Computed values

Ba₅BiP₂ [I4/mcm] / r2SCAN+rVV10 / log moment slope with log volume 0.12 / hydrostatic bulk modulus 29.1 GPa
TaVAl [Amm2] / DFT (r2SCAN) / log moment slope with log volume 7.30 / hydrostatic bulk modulus 173 GPa